Simulation summary

r2SCAN+rVV10 predicts that single Pb atom on free-standing ML 1T-ZrS2 with a top-bottom S vacancy pair at the shortest possible separation (remark: not checked against measurements; may not be converged; the empty opening is metastable; assumes that the spin changes freely) has a barrier to pass through the sheet from where it lands of 1.12 eV.
DFT (PBEsol) predicts that N-substituted O site in an a-Ta2O5 stack with TiN(001) electrodes on both sides and 5.2 more O per square nanometre (2.0 Å from the electrode's outer plane at interface 1, at a site bonded to 1 Ta + 1 Ti, 8.6×10¹³ per cm²) (remark: one site in one model; not checked against measurements) has a formation energy at the electrode's Fermi level (against N2 molecules and O2 molecules) of 3.70 eV.
LAK on r2SCAN geometries predicts that a Zn atom (bonded to 4 O; 3.87 Å from the defect) at interstitial H (charge +1; as a hydroxyl; nearest metals In at 2.5 Å, Ga at 2.7 Å, In at 2.7 Å, In at 2.9 Å and Ga at 2.9 Å) in amorphous InGaZnO_x (In/Ga/Zn molar ratio 2/1/2) (remark: such values missed their lab check; a learned potential made the glass) has a quadrupole coupling C_Q of ⁶⁷Zn of 15.2 MHz.
PBE0-D3(BJ)//ωB97X-D3(BJ) predicts that the gas-phase dissociative electron attachment e⁻ + Ru(C2H4)(CO)3 → Ru(CO)3⁻ + C2H4 (remark: not checked against measurements) has a thermochemical threshold energy at 0 K of -0.25 eV.
scalar-relativistic r2SCAN predicts that an isolated pair of neutral H and Os atoms (lowest electronic state found, the interaction energy over the bare nuclei's repulsion) (remark: not checked against measurements) has a screening function (0.3 Å apart) of 0.139, a screening function (0.35 Å apart) of 0.112 and a screening function (0.4 Å apart) of 0.0908.
r2SCAN+rVV10 gives a gain peak (mostly the antisymmetric deformation of CH3 bonded to C) in the infrared difference spectrum (after less before, reacting groups only, field normal to the surface, 20 cm-1 line width) of the step O-H* + Si(nPr)(OMe)3 → O-Si(nPr)(OMe)2* + MeOH on α-cristobalite SiO2(101) with 4.9 single silanols per nm² (1.6 nm² cell) (remark: not checked against measurements; the product may have lower forms) an infrared intensity gained (per cell, as that of one line of the same height) of 16 km/mol.
r2SCAN+rVV10//rev-vdW-DF2 gives *CH3CHCH2 → *CH2CHCH2 + *H on CoSi2(111) (Si-terminated) (remark: not checked against measurements) a reaction energy (each species adsorbed separately) of -0.23 eV.
DD-PBE0 on HSE06 geometries predicts that an iridium atom occupying a gallium lattice site (Ir(Ga)) in InGaZnO4 (P2/m, monoclinic) (Ga and Zn ordered in rows, charge +1, spin 1/2, about Cs symmetry, nucleus: Zn with 4 O at 1.95 to 2.05 Å, 3.45 Å from the atom with the most spin, mean of 2 alike) (remark: the isotropic part lacks core polarization) has an isotropic ⁶⁷Zn hyperfine coupling a of 7.05 MHz and an axial ⁶⁷Zn hyperfine coupling b (A∥ = a + 2b) of 0.95 MHz.
r2SCAN+rVV10 with HSE06 band edges predicts that As on Mo's site in 2H-MoTe2 (P63/mmc) (remark: this method missed its lab check) has a transition level above valence band (+1/0) of 0.29 eV, a transition level below conduction band (+1/0) of 0.90 eV, a transition level above valence band (0/-1) of 0.67 eV and a transition level below conduction band (0/-1) of 0.52 eV.
DFT (PBEsol) predicts that interstitial C at the coincidence interface of C54 TiSi2(001) with Si-terminated 3C-SiC(111) (one solute atom per 0.59 nm², matched at 3:7 surface cells, rotated by 10.7°, SiC strained by 1.6% and 1%, with a the shortest axis and c the longest) (remark: the same calculation in r2SCAN missed its lab check; an idealized interface, with no sites tried inside the SiC; includes a transfer of charge that parted faces wouldn't have) has a Rice-Wang change in the work of separation per solute atom (negative if embrittling) (solute on the SiC fracture surface) of -0.05 eV.
ωB97M-V/C-PCM//B3LYP-D4 predicts that H3O⁺-mediated Ga–As bond hydrolysis in Ga(OH)2(H2O)–AsH2 (GaAs cluster model) in aqueous solution (3 further explicit waters, etchant at 1 mol/L, hydrolysis) (remark: this method missed its lab check; in ωB97M-V/SMD it lies below a neighboring minimum, so is no barrier from that side; includes the metal's uptake of water; the metal may hold too few waters) has a Gibbs energy of the second transition state relative to the separated reactants (Ga-As breaks, 25 °C) of 11.2 kJ/mol.
LAK on r2SCAN geometries predicts that an In atom (bonded to 6 O at 2.04 to 2.40 Å) in amorphous InGaZnO_x (In/Ga/Zn molar ratio 3/1/1) (defect-free, quenched sample 3) (remark: such values missed their lab check, which had only other elements; a learned potential made the glass) has a quadrupole coupling C_Q of ¹¹⁵In of 283 MHz.
transition-state theory on ωB97M-V//r2SCAN+rVV10 predicts that the reaction H2(g) + Cl* → H* + HCl(g) (exchange with a surface group; the two bonds swap partners) at a surface Ge atom next to Ge on Cl-covered Si(001)-2×1 (2.36 nm² cell) (remark: not checked against measurements) has a log10 of the rate of crossing the barrier in s⁻¹ (from the gas at 1 Torr, per free site, 400 °C) of -9.6, a log10 of the rate of crossing the barrier in s⁻¹ (from the gas at 1 Torr, per free site, 600 °C) of -6.4, a log10 of the rate of crossing the barrier in s⁻¹ (from the gas at 1 Torr, per free site, 800 °C) of -4.4 and a log10 of the rate of crossing the barrier in s⁻¹ (from the gas at 1 Torr, per free site, 1000 °C) of -3.0.
harmonic transition-state theory on RPBE//rev-vdW-DF2 predicts that *SiHCl3 → *SiHCl2 + *Cl on NbSi2(10-12) (Si-terminated) (remark: the path may rise further; only an estimate, as no saddle converged) has a log10 of the backward rate constant in s⁻¹ (300 °C, per site at unit coverages) of 4.7 and a log10 of the reaction probability per collision from the gas (300 °C) of -8.5.
DFT (PBEsol) gives an Ti adatom on Ti(0001) (unreacted with the surface) (remark: the same calculation in r2SCAN+rVV10 missed its lab check; the program warned about an electronic state; the slab's magnetism may be an artefact) a binding energy against the free atom (positive if bound) of 5.09 eV.
r2SCAN+rVV10 predicts that a C atom (bonded to 3 H and Si) of gaseous diethoxy(methyl)silane (SiHMe(OEt)2) (isolated molecule) has a bond length C-H of 1.09 Å and a bond length C-Si of 1.85 Å.
r2SCAN+rVV10 gives the reaction MoCl5 → MoCl4* + Cl* at a full inhibitor layer of butylphosphonic acid (bound by BuPO3H2 + OH* → PC4H10O3* + H2O; 3.3 per nm²) on a-HfO2 with an OH site density of 6.7 sites/nm² (1.19 nm² cell) (remark: an unconfirmed saddle; one patch of a glass that a learned potential made) a Bader charge of the reacting O atom at the transition state of -1.17 e, a Bader charge of the reacting Hf atom at the transition state of 2.69 e, a Bader charge of the reacting Mo atom at the transition state of 2.22 e and a Bader charge of the reacting Cl atom at the transition state of -0.65 e.
ωB97M-V//ωB97X-D3(BJ) gives gaseous GeCl2(OMe2) (name: dichloro(dimethyl ether)germanium) a Cl 3p share of the orbital emptied by vertical ionization of 46 %, a Ge 4s share of the orbital emptied by vertical ionization of 27 %, a Ge 4p share of the orbital emptied by vertical ionization of 21 % and a root-mean-square radius of the orbital emptied by vertical ionization of 2.0 Å.
ωB97M-V/SMD//B3LYP-D4 with 12 explicit outer waters predicts that the aqueous equilibrium [CeF3(H2O)3] + F⁻ + H2O ⇌ [CeF4(H2O)4]⁻ (remark: this method missed its lab check; the method's mean absolute error on like measurements is 1.8 log units) has a log10 of the binding constant at 25 °C of 3.3 and a standard Gibbs energy of reaction at 25 °C of -18.8 kJ/mol.
HSE06 ΔSCF gives an In atom (bonded to 5 O at 2.01 to 2.35 Å; 6.2 Å into the amorphous InGa3Zn2O8 from the interface) in a stack of amorphous Al2O3/amorphous InGa3Zn2O8 heterostructure (remark: atoms' shifts narrowly missed their lab check; one small model of the interface) a core-level In 3d binding-energy shift (relative to the mean line inside the amorphous InGa3Zn2O8) of -0.07 eV.
r2SCAN+rVV10 predicts that ZrCp(NMe2)3 adsorbed on hydroxylated bixbyite Y2O3(111), with 3.1 bridging OH per nm² (coverage 0.52 per nm², intact) has a shortest bond from adsorbate N to surface Y of 2.57 Å, a shortest bond from adsorbate Zr to surface O of 2.13 Å, a largest change in Zr-C bond length on adsorption of 0.186 Å, a largest change in Zr-N bond length on adsorption of 0.123 Å and a largest change in C-N bond length on adsorption of 0.018 Å.
ωB97M-V/SMD//B3LYP-D4 predicts that the hydrolytic cleavage of the Si-Si bond of SiH2F-SiH3 in liquid water (cluster model for Si) (3 further explicit waters, in pure water, associative path) (remark: this method missed its lab check; the vibrations don't confirm a saddle) has a Gibbs energy barrier at 25 °C (largest rise from the reactants or any minimum reached first) of 91.8 kJ/mol and a log10 of the Eyring rate per bond in s⁻¹ (25 °C, in pure water) of -3.3.
ωB97M-V//ωB97X-D3(BJ) gives the gas-phase dissociation PtF3 → PtF2 + F (remark: not checked against measurements) a bond dissociation energy at 0 K of 2.28 eV.
harmonic transition-state theory on r2SCAN+rVV10//rev-vdW-DF2 predicts that the reaction (CH3)3CNH* → (CH3)3CN* + H* on Mo/Si-terminated tetragonal MoSi2(110) (remark: the same calculation in rev-vdW-DF2 missed its lab check on barriers) has a log10 of the forward rate constant in s⁻¹ (200 °C) of 7.6, a log10 of the forward rate constant in s⁻¹ (300 °C) of 8.6, a log10 of the forward rate constant in s⁻¹ (400 °C) of 9.3 and a log10 of the backward rate constant in s⁻¹ (300 °C, per site at unit coverages) of 0.1.